Within r2SCAN, rhombohedral Mg2Pd4CuSb (R-3m) is found to have an optical dielectric constant (real part, 633 nm) of -6.7 and an ε_2 at 633 nm of 13.
Within r2SCAN, tetragonal Ti2Co5SiB2 (P4/mbm) is found to have a plasma energy ħω_p of 2.41 eV, a root-mean-square Fermi velocity of 2.40 ×10⁵ m/s, a ρ_0 × λ of 22.0 ×10⁻¹⁶ Ω m², a lowest free-carrier plasma energy of 1.58 eV, a maximum plasma frequency of 3.52 eV and a product of bulk resistivity and mean free path (ρ_0λ) along the optimal axis of 11.2 ×10⁻¹⁶ Ω m².
Within HSE06, orthorhombic Cs2NbAtBr5 (Fmm2) is found to have a maximum magnitude of the atomic-sphere moment μ(Nb) of 0.69 μ_B.
Within r2SCAN, hexagonal ordered Hf0.5Ti0.5P (P63mc) is found to have a DOS at E_F with SOC of 0.33 per eV per atom and a SOC-corrected cohesive energy of 5.73 eV atom⁻¹.
Within r2SCAN+rVV10, tetragonal NH4AgMoS4 (I-4) is found to have an average partial charge on silver by Bader partitioning of 0.39 e, an average partial charge on molybdenum by Bader partitioning of 1.57 e, an average partial charge on nitrogen by Bader partitioning of -1.14 e, an average partial charge on hydrogen by Bader partitioning of 0.49 e and an average partial charge on sulfur by Bader partitioning of -0.69 e.
Within r2SCAN+rVV10, K4AgAt3 (Cmmm) is found to have a valence-band separation E_v1 − E_v2 of 1.62 eV.
Within r2SCAN+U+rVV10, monoclinic TlCuMnCl6 (C2) is found to have an average partial charge on thallium by Bader partitioning of 0.81 e, an average partial charge on copper by Bader partitioning of 1.03 e, an average partial charge on manganese by Bader partitioning of 1.60 e and an average partial charge on chlorine by Bader partitioning of -0.57 e.
trigonal Rh3Zn2Ga (P-3m1) was studied in r2SCAN, where its optical dielectric constant (real part, 633 nm) equals 0.41 and its ε_2 at 633 nm equals 15.